First-principles data

grain boundary diffusion of O along the Σ7 (321)[1̄11] symmetric tilt boundary in fcc Au by PBEsol (remark: the same calculation in r2SCAN missed its lab check) → segregation energy relative to the most stable site in bulk Au (negative = favourable) -0.59 eV